Calculated properties

At the r2SCAN level, Ga at the Σ5 (310)[001] symmetric tilt grain boundary in fcc Cu (substituting for Cu 2.7 Å from the boundary plane, one solute atom per 0.81 nm²) (remark: this method missed its lab check) shows a solute binding energy relative to a substitutional site in bulk Cu, negative if bound of -0.05 eV.